Calculated properties

Zr3Ir2NiZnAl2 (space group Amm2)
functional: GGA-PBEsol
remark: doubtful
electron-phonon coupling constant λ: 0.446

LuNi (space group Pm-3m)
functional: GGA-PBEsol
electron-phonon coupling constant λ: 0.253
electrons' mean free path at 300 K: 10.23 nm

WV (space group Cmmm, orthorhombic)
functional: GGA-PBEsol
electron-phonon coupling constant λ: 0.377
electrons' mean free path at 300 K: 9.251 nm

AlZnSc2 (space group Fm-3m, cubic)
functional: GGA-PBEsol
electron-phonon coupling constant λ: 0.190
electrons' mean free path at 300 K: 7.680 nm

LaCuGa (space group C2/m)
functional: r2SCAN meta-GGA
electron-phonon coupling constant λ: 0.594
electrons' mean free path at 300 K: 3.321 nm

SnZnRh (space group F-43m, cubic), on the lattice of AgZnSn
functional: r2SCAN meta-GGA
electron-phonon coupling constant λ: 0.647
electrons' mean free path at 300 K: 5.973 nm

NbTaTi2C4 (space group Pmm2, orthorhombic)
functional: r2SCAN meta-GGA
electron-phonon coupling constant λ: 0.569
electrons' mean free path at 300 K: 5.612 nm

InTi3N (space group Cmmm, orthorhombic)
functional: r2SCAN meta-GGA
electron-phonon coupling constant λ: 0.735
electrons' mean free path at 300 K: 2.192 nm

Cu6SnSb (space group Fm-3m), on the lattice of Rh6SnSb
functional: GGA-PBEsol
electron-phonon coupling constant λ: 0.447
electrons' mean free path at 300 K: 8.996 nm

CuGeTe (space group Pmn21, orthorhombic)
functional: r2SCAN meta-GGA
electron-phonon coupling constant λ: 0.688
electrons' mean free path at 300 K: 4.809 nm

MoNb2Sc (space group Immm, orthorhombic)
functional: r2SCAN meta-GGA
electron-phonon coupling constant λ: 1.153
electrons' mean free path at 300 K: 1.838 nm

Cu4IrTa (space group F-43m, cubic)
functional: r2SCAN meta-GGA
remark: doubtful
electron-phonon coupling constant λ: 0.104
electrons' mean free path at 300 K: 15.83 nm

Nb6IrNi (space group Pm-3)
functional: r2SCAN meta-GGA
electron-phonon coupling constant λ: 0.446
electrons' mean free path at 300 K: 3.102 nm

beta1-trinickel silicide
functional: r2SCAN meta-GGA
remark: doubtful
electron-phonon coupling constant λ: 0.124
electrons' mean free path at 300 K: 9.321 nm

NiCuSb (space group F-43m, cubic)
functional: r2SCAN meta-GGA
electron-phonon coupling constant λ: 0.346
electrons' mean free path at 300 K: 10.70 nm

NbZrN2 (space group Pmma, orthorhombic)
functional: r2SCAN meta-GGA
electron-phonon coupling constant λ: 0.552
electrons' mean free path at 300 K: 4.141 nm

Ru2MoTi3 (space group Cmmm, orthorhombic)
functional: r2SCAN meta-GGA
electron-phonon coupling constant λ: 0.617
electrons' mean free path at 300 K: 6.460 nm

NbVWSi6 (space group Fmm2)
functional: r2SCAN meta-GGA
electron-phonon coupling constant λ: 0.235
electrons' mean free path at 300 K: 11.90 nm

AuLa2Ge (space group Amm2, orthorhombic), on the lattice of La2RhGe
functional: GGA-PBEsol
electron-phonon coupling constant λ: 0.782
electrons' mean free path at 300 K: 2.476 nm

GaLi3 (space group Fm-3m, cubic), on the lattice of Li3Au
functional: GGA-PBEsol
remark: doubtful: two programs disagree under PBEsol
electron-phonon coupling constant λ: 0.568

SnAl3Ru4 (space group Pmmm, orthorhombic)
functional: r2SCAN meta-GGA
electron-phonon coupling constant λ: 0.365
electrons' mean free path at 300 K: 8.397 nm

ordered W0.5Mo0.5 (space group C2/m, monoclinic), on the lattice of TaMo
functional: r2SCAN meta-GGA
electron-phonon coupling constant λ: 0.353
electrons' mean free path at 300 K: 13.24 nm

ordered Mg0.5Zn0.5Sr (space group Fm-3m, cubic), on the lattice of MgLa2Zn
functional: GGA-PBEsol
electron-phonon coupling constant λ: 0.324
electrons' mean free path at 300 K: 6.970 nm

IrMoGe (space group F-43m, cubic), on the lattice of TiIrGe
functional: r2SCAN meta-GGA
electron-phonon coupling constant λ: 0.604
electrons' mean free path at 300 K: 3.258 nm